DFT results

Compound; Space group; System; Theory; Remark; Result
otherwise clean silicon (001)-(2×1) surface whose top atomic layer is germanium; -; "reaction PHC(CH3)3* → PH* + H* + CH2C(CH3)2(g) (β-hydride elimination; the group's β H atom goes to a surface Ge atom that is two bonds from its site) at the two atoms of one dimer (Ge-PHC(CH3)3 and Ge-H), cell cross-section 2.36 nm² parallel to the surface"; r2SCAN+rVV10; -; "change in activation barrier due to zero-point energy -0.17 eV; change in zero-point energy on reaction to the separated products -0.20 eV"
wurtzite zinc monoxide; -; pair made of N at the O position and Ga at the Zn position (N_{O}–Ga_{Zn}), charge state 0, Cs symmetry; r2SCAN; -; "d(N–Ga) at the defect 1.848 Å; net μ_spin 0 μ_B"
hydroxylated α-cristobalite SiO2(101) (single silanols, 4.9 OH/nm²); -; "band of the bend of OH bonded to Si (mixed with the Si-O stretch of OH bonded to Si; motion of the slab's own bonds; the higher in wavenumber of 2 such; 2 modes per cell) at the reacting site before the step O-SiMe3* + MoO2Cl2 → O-MoO2Cl* + SiMe3Cl (earlier: SiMe3(NMe2) binds at O-H and loses NMe2 as HNMe2), cell covering 1.6 square nanometres"; PBEsol; not checked against measurements; IR intensity per cell with the field normal to the surface 11 km/mol
trigonal Ni2Al3; P-3m1; Ag at the Al position (Ag_{Al}), most stable of the symmetry-inequivalent sites, chemical-potential limits from the pure elements or the onset of spontaneous vacancies, other compounds neglected; r2SCAN; not checked against measurements; "defect formation energy of dissolved Ag, Ni-rich chemical potentials, bulk Ag reference 0.80 eV; defect formation energy of dissolved Ag, Al-rich chemical potentials, bulk Ag reference 1.87 eV"
bare bixbyite In2O3(111); -; "band of the antisymmetric In-O stretch of O bonded to Hf and three In (mixed with the In-O stretch of O bonded to Hf and two In; one mode per cell) at the reacting site after the step HfCl4 → HfCl3* + Cl*, cell covering 1.8 square nanometres"; rev-vdW-DF2; "such values missed their lab check in r2SCAN+rVV10; the product may have lower forms; less sure, as it couples to atoms that were held"; harmonic vibrational frequency 450 cm-1
otherwise clean InP(110); -; "reaction AsH3(g) + CH3* → AsH2* + CH4(g) (exchange with a surface group; the molecule's H atom bonds to the surface group's C atom, and the rest of the molecule stays on the surface) at a surface In atom, a neighbouring P bears H, 1.47 nm² cell"; ωB97M-V//r2SCAN+rVV10; not checked against measurements; "reactant adsorption energy (negative if bound) -0.74 eV; reaction energy ΔE, separated reactants → separated products -1.08 eV; reaction energy to the adsorbed product state, referenced to the separated reactants, before desorption -1.38 eV; desorption energy of the gaseous product 0.30 eV"
amorphous mixed oxide of indium, gallium and zinc in the atomic proportions 1:4:1; -; "O atom (bonded to 1 In, 1 Ga and 1 Zn; 2.55 Å from the defect) at an O vacancy (charge 0; the missing O was bonded to 1 In, 1 Ga and 1 Zn; nearest metals Ga at 1.5 Å, In at 1.8 Å, Zn at 2.5 Å, Ga at 3.3 Å and Ga at 3.5 Å)"; r2SCAN; "such values missed their lab check; a learned potential made the glass"; "nuclear quadrupole coupling constant C_Q of ¹⁷O 4.81 MHz; EFG asymmetry parameter η 0.57"
otherwise hydrogen-covered silicon (110) face; -; band of the Si-H stretch of SiH bonded to Ge and two Si (one mode per cell) at the reacting site after the step Br* + H* → HBr(g) (at two bonded surface atoms (Ge-Br and Ge-H)), cell covering 1.3 square nanometres; r2SCAN+rVV10; the product may have lower forms; "harmonic vibrational frequency 2129 cm-1; anharmonic frequency (Morse estimate) 2048 cm-1; vibrational wavenumber in the harmonic approximation with hydrogen exchanged for deuterium 1531 cm-1"
first transition state (TS1) for HF2⁻ attack on Ti(OH)3-OTi(OH)3 (a cluster representing TiO2) leading to Ti–O bond rupture in water; -; "1 further explicit water, etchant at 1 mol/L, a path on which the metal first binds the new group; at this point: Ti-F forms"; ωB97M-V/SMD//B3LYP-D4; -; "Ti-O WBO (bond to leaving group) 0.98; intrinsic atomic orbital (IAO) charge on the Ti center 1.50 e; intrinsic atomic orbital (IAO) charge of the departing oxygen -0.77 e; Wiberg bond index (WBI) for the incipient Ti–F bond 0.09"
triclinic Ge4SeS3; P-1; Cd at the Ge position (Cd_{Ge}), ordered-alloy cell, site 2i, S coordination number 3, mean interatomic distance to these S atoms 2.44 Å; DD-RSH-CAM; "a charge may not be stable; a further charge may be stable"; "most positive thermodynamically stable charge state 0.00 e; lowest thermodynamically stable charge state -2 e"
amorphous mixed oxide of indium, gallium and zinc in the atomic proportions 1:2:1; -; "Ga atom (bonded to 4 O; 2.29 Å from the defect) at interstitial H (charge +1; as a hydroxyl; nearest metals Ga at 2.3 Å, In at 2.6 Å, Ga at 2.8 Å, Ga at 2.8 Å and Ga at 2.9 Å)"; HSE06 on r2SCAN geometries; "such values missed their lab check; a learned potential made the glass"; ⁷¹Ga quadrupole coupling constant (C_Q) -21.0 MHz
α-Al2O3; R-3c; Y on Al's site next to a vacancy of O, charge -1, spin 1/2, about C1 symmetry, nucleus: O with 4 Al at 1.83 to 1.98 Å, 3.15 Å from the atom with the most spin; DD-PBE0 on HSE06 geometries; -; "¹⁷O isotropic hyperfine coupling constant -41.4 MHz; A_dip(¹⁷O) (A∥ = A_iso + 2A_dip) -3.88 MHz; electric quadrupole interaction constant eQV_zz/h of O-17 2.10 MHz; site spin magnetisation (Voronoi-cell integration) 0.035 electrons"
gas-phase formation of W(NH2)4F2 and HF from W(NH2)3F3 and NH3 by protonolysis; -; -; transition-state theory with Eckart tunneling on PW6B95-D3(BJ)//ωB97X-D3(BJ); the same calculation in ωB97M-V missed its lab check on rates; "log10 rate constant (cm3 molecule-1 s-1, 100 °C, high-P limit) -26.1; log10 rate constant (cm3 molecule-1 s-1, 200 °C, high-P limit) -23.5; log10 rate constant (cm3 molecule-1 s-1, 300 °C, high-P limit) -21.8; log10 rate constant (cm3 molecule-1 s-1, 400 °C, high-P limit) -20.5"
bare β-Si3N4(10-10); -; "surface N atom (bonded to 3 Si; 2.0 Å below the adsorbate-free surface's top heavy atom; one of 2 alike) beside intact adsorbed acetic acid, coverage 0.76 per nm²"; HSE06 ΔSCF on r2SCAN+rVV10 geometries; "its lab check passed, but had no case like this; at best metastable, as a reacted form is lower; a bond of the surface opens"; "N 1s BE (vs. E_vac of the adsorbate-free surface, one-point calibration to experiment) 403.25 eV; ΔBE(N 1s) vs. the substrate peak -0.34 eV"
wurtzite gallium mononitride; P63mc; Mn at the Ga position (Mn_{Ga}), charge +1, spin 3/2, about Cs symmetry, nucleus: Ga with 4 N at 1.93 to 1.95 Å, 3.23 Å from the atom with the most spin, mean of 2 alike; HSE06; the isotropic part lacks core polarization; "⁶⁹Ga A-tensor eigenvalue of least magnitude 18.1 MHz; gallium-69 hyperfine parameter along the principal axis of second-strongest coupling 19.1 MHz; ⁶⁹Ga A-tensor eigenvalue of largest magnitude 23.6 MHz"
the aqueous cleavage of the Si-Si bond of SiH2(SiH3)-SiH3 (a cluster model of silicon) by OH⁻; -; 6 further explicit waters, etchant at 1 mol/L, associative path; r2SCAN-D4/SMD//B3LYP-D4; this method missed its lab check; "free energy of activation ΔG_act (25 °C, max. rise from reactants or any prior minimum) 62.1 kJ mol⁻¹; per-bond log10 TST rate (rate in s⁻¹) for 1 M etchant at T = 25 °C 1.9"
monoclinic hafnium(IV) oxide; P21/c; pair made of Sr at the Hf position and C at the O position (Sr_{Hf}–C_{O}), charge -1, spin 1/2, on the O site with 3 Hf at a mean 2.08 Å, about C1 symmetry, nucleus: Hf with 7 O at 2.04 to 2.23 Å, 3.11 Å from the atom with the most spin; DD-PBE0 on HSE06 geometries; the isotropic part lacks core polarization; "Hf-177 isotropic HFCC 24.0 MHz; dipolar ¹⁷⁷Hf hyperfine coupling constant T (A∥ = a_iso + 2T) 1.70 MHz"
surface reaction Hf(HBr)(NH2)Br3_ads → Hf(NH2)Br3_ads + HBr_ads at the Hf/N-terminated (100) surface of HfN; -; -; harmonic transition-state theory on r2SCAN+rVV10//rev-vdW-DF2; "the same calculation in rev-vdW-DF2 missed its lab check on barriers; freeing the products takes more than this barrier; a reactant or product has no intact minimum"; "base-10 logarithm of the forward reaction rate constant in s⁻¹ at 200 °C 9.8; base-10 logarithm of the forward reaction rate constant in s⁻¹ at 300 °C 10.2; base-10 logarithm of the forward reaction rate constant in s⁻¹ at 400 °C 10.5"
IrO2; P42/mnm; Ti migration by the interstitial mechanism; r2SCAN; a structure wasn't relaxed in its final electronic state; "net Bader charge of the Ti atom in the transition state 1.93 e; m_Ti at the TS 0 μ_B; relaxation volume at the saddle point 13.7 Å3; shortest Ti–O separation in the transition-state geometry 1.93 Å"
a-SiO2/1L-MoS2 heterostructure; -; "Mo atom (bonded to 5 S at 2.35 to 2.39 Å; 4.1 Å from the defect's centre; 3.0 Å into the monolayer MoS2 from the other interface) at an S vacancy with added 2 F (charge -1; spin moment 1 μB; 0.7 Å into the monolayer MoS2 from the interface) in a stack"; r2SCAN ΔSCF on HSE06+D3(BJ) geometries; "atoms' shifts narrowly missed their lab check; one small model of the interface; the mean of any spin-split line; includes a wider rearrangement of the stack; atoms move off their sites"; change in the same atom's Mo 3d binding energy on introducing the defect -0.76 eV
V-substituted SiGe (F-43m, 3.12% V occupancy on the Ge site, 7.3×10²⁰ cm⁻³); -; ordered alloy, neutral dopants in a periodic supercell, undoped r2SCAN lattice parameters, without SOC; LAK on r2SCAN geometries; not checked against measurements; "mean position of the second-lowest minority-spin-channel V-d state in the conduction band with respect to the valence-band top 3.35 eV; band bottom of the second-lowest minority spin V d resonance in the conduction band relative to EV 3.23 eV; E_max of the second-lowest minority-spin V d level in the CB, referenced to the valence band maximum 3.46 eV; electron occupancy of the next-to-lowest minority-spin V d level lying in the conduction band 0.0 %; percentage of the second-lowest minority-spin V d level in the conduction band localized on V 33 %"
amorphous Ga-Zn oxide (Ga:Zn = 1:2); -; "O atom (bonded to 2 Ga and 1 Zn; 2.78 Å from the defect) at an O vacancy holding two H (charge 0; as two H on metals; the missing O was bonded to 2 Ga and 1 Zn; nearest metals Zn at 1.7 Å, Ga at 2.3 Å, Ga at 2.3 Å, Zn at 3.4 Å and Ga at 3.4 Å)"; r2SCAN; "such values missed their lab check; a learned potential made the glass"; "nuclear quadrupole coupling constant C_Q of ¹⁷O 4.94 MHz; EFG asymmetry parameter η 0.63"
baddeleyite (zirconium(IV) oxide); -; pair made of Ga at the Zr position and Al at the Zr position (Ga_{Zr}–Al_{Zr}), charge -1, spin 1/2, about C1 symmetry, nucleus: Zr with 7 O at 2.03 to 2.29 Å, 2.23 Å from the atom with the most spin; PBEsol on HSE06 geometries; this charge is never the stable one; "CQ(⁹¹Zr) 33.0 MHz; site spin magnetisation (Voronoi-cell integration) -0.007 electrons"
amorphous mixed oxide of indium, gallium and zinc in the atomic proportions 1:1:4; -; "O atom (bonded to 2 In and 2 Zn; 3.14 Å from the defect) at an O vacancy (charge 0; the missing O was bonded to 1 In and 3 Zn; nearest metals Zn at 1.5 Å, Zn at 1.6 Å, Zn at 1.6 Å, In at 2.4 Å and Zn at 3.6 Å)"; r2SCAN; "such values missed their lab check; a learned potential made the glass"; "nuclear quadrupole coupling constant C_Q of ¹⁷O -1.42 MHz; EFG asymmetry parameter η 0.62"
reaction Cu(P(CH3)3)(acac)(g) + 2.806 Al(CH3)3(g) → CuAl2(s) + 0.8056 Al(acac)(CH3)2(g) + P(CH3)3(g) + 0.4861 CH2CCHCCH(g) + 7/18 CO(g) + 119/24 CH4(g); -; acac: acetylacetonate; r2SCAN+rVV10//rev-vdW-DF2; this method missed its lab check, putting depositions too far uphill; "ΔE_elec of reaction -2.44 eV; reaction free energy at 200 °C with each gas at 1 bar -4.15 eV; reaction free energy at 300 °C with each gas at 1 bar -4.49 eV; reaction free energy at 400 °C with each gas at 1 bar -4.82 eV"
surface reaction Co(CO)3(NO)_ads → Co(CO)3_ads + NO_ads at the Co/Si-terminated (110) surface of CoSi2; -; -; harmonic transition-state theory on rev-vdW-DF2; "this method missed its lab check on barriers; the saddle has no imaginary mode on a rigid slab; it probably has a faster way to split"; "log10 of the reverse reaction rate per site in s⁻¹ at unit coverages and 300 °C 8.0; log10 of the reactive sticking probability at 300 °C 0.0"
hydroxylated anatase TiO2 (001) facet with 4.7 singly coordinated OH groups per nm²; -; "C atom (in C5H9N2, which has no bond to the surface; bonded to 3 H and N; one of 2 alike) of reacted 1,3-dimethylimidazol-2-ylidene (turned into C5H9N2 (with H from the slab, with no bond to the surface)), adsorption density 0.78 nm⁻²"; HSE06 ΔSCF on r2SCAN+rVV10 geometries; "the real surface's full reconstruction is left out; other products may be lower"; C 1s BE (vs. E_vac of the adsorbate-free surface, one-point calibration to experiment) 292.53 eV
a single Co adatom on monolayer h-BN under 3% of biaxial tension; -; -; transition-state theory on r2SCAN+rVV10; this method missed its lab check on barriers; "adatom hop rate per path along the easy diffusion direction at 25 °C 9.2e+09 s⁻¹; adatom hop rate per path along the easy diffusion direction at 100 °C 3e+10 s⁻¹; adatom hop rate per path along the easy diffusion direction at 250 °C 1.2e+11 s⁻¹"
wurtzite AlN; P63mc; Be on Al's site next to Sc on Al's site, charge +1, spin 1, about C1 symmetry, nucleus: Al with 4 N at 1.85 to 1.94 Å, 3.81 Å from the atom with the most spin; HSE06; the isotropic part lacks core polarization; "²⁷Al Fermi contact coupling A_iso -13.2 MHz; axial part b of the aluminum-27 hyperfine interaction (A∥ = A_iso + 2b) 0.85 MHz"
gas-phase SiH2Cl2 activation by Pt(CH3)2(CO) through oxidative addition to yield PtH(SiHCl2)(CH3)2(CO); -; -; PW6B95-D3(BJ)//ωB97X-D3(BJ); "the same calculation in ωB97M-V missed its lab check on transition metals' reaction enthalpies; the bond is only partly broken in the product"; enthalpy of reaction at 298 K -80.3 kJ mol⁻¹
inverse spinel dizinc stannate; P4122; Na at the Zn position (Na_{Zn}), at the 4a Wyckoff position with 6 O nearest neighbours, average distance 2.12 Å; r2SCAN; -; Bader charge on Na for defect charge state q = -1 0.85 e
the first intermediate in the aqueous cleavage of the Si-N bond of SiF3-NHSiF3 (a cluster model of silicon nitride) by HF with H3O⁺; -; "3 further explicit waters, etchant at 1 mol/L, its parts already together, associative path; at this point: adduct"; ωB97M-V/SMD//B3LYP-D4; -; "Si-N WBO (bond to leaving group) 0.72; intrinsic atomic orbital (IAO) charge on the Si center 2.02 e; intrinsic atomic orbital (IAO) charge of the departing nitrogen -1.22 e"